Calculated properties

## B2 PtSc (Pm$\bar{3}$m)
rev-vdW-DF2 results
density of states within about 0.2 eV of the Fermi level: 0.596 states/eV per atom
mean Fermi velocity: 7.502 10⁵ m/s

## hexagonal Sc-Rh-Pd-Ga compound Sc$_3$RhPd$_2$Ga$_3$ (P$\bar{6}$2m), neutral H in an interstitial position, 27-atom supercell
DFT (r2SCAN) results
density of states within about 0.4 eV of the Fermi level: 0.584 states/eV per atom

## monoclinic Ge$_2$MgO$_7$Zr (C2), neutral H in an interstitial position, 33-atom supercell
rev-vdW-DF2 results
net spin moment of the cell: 1 μB
largest spin moment on one atom: 0.302 μB

## (110)-oriented tetragonal Ba-Ca-Mg compound BaCa$_2$Mg surface (P4/mmm), d$_{slab}$ = 11.1 Å
DFT-PBEsol results
density of states within about 0.2 eV of the Fermi level: 1.431 states/eV per atom

## (110)-oriented cubic iridium germanide IrGe$_2$ surface (Fm$\bar{3}$m), d$_{slab}$ = 8.4 Å
r²SCAN+SOC results
density of states within about 0.2 eV of the Fermi level: 0.523 states/eV per atom

## rhombohedral Ca-Pt-Ag compound Ca$_4$Pt$_3$Ag (R$\bar{3}$m), neutral Ca-on-Pt antisite (8-fold site), 32-atom simulation cell, with respect to the elemental phases
DFT (r2SCAN) results
formation energy: 2.4 eV

## cubic Nb-Mo-Ru compound Nb$_2$MoRu (Fm$\bar{3}$m), neutral missing Ru atom, 32-atom supercell
OFR2 results
density of states within about 0.4 eV of the Fermi level: 0.482 states/eV per atom

## rhombohedral copper aluminum diselenide (CuAlSe$_2$) (R3m), (11$\bar{2}$0) surface plane, d$_{slab}$ = 7.9 Å
DFT-PBEsol results
surface energy: 0.3 J/m²

## tetragonal Ca-Pt-Pd-Al compound Ca$_2$PtPd$_3$Al$_4$ (P$\bar{4}$m2), neutral C in an interstitial position, 30-atom supercell
DFT (r2SCAN) results
density of states within about 0.4 eV of the Fermi level: 0.417 states/eV per atom

## KAgO2 (P2/m)
SevenNet-l3i5 (machine-learned potential) results
shear modulus (Hill average): 15.26 GPa
Young's modulus (Hill average): 40.48 GPa
Poisson's ratio (Hill average): 0.327
longitudinal speed of sound in a polycrystal: 3.694 km/s
transverse speed of sound in a polycrystal: 1.874 km/s
elastic Debye temperature: 242.7 K

## triclinic AsBiCoO$_5$ (P$\bar{1}$)
r²SCAN+rVV10 results
theoretical widest gap near the Fermi level: 1.543 eV
theoretical gap between filled and empty levels: 1.543 eV

## orthorhombic B$_2$Fe$_4$MnP (Fmmm), Re atom occupying a Mn lattice site, 1 in every 4 substituted
hybrid DFT (HSE06) results
remark: doubtful: it includes the strain energy of another functional's geometry
substitution energy: 0.6 eV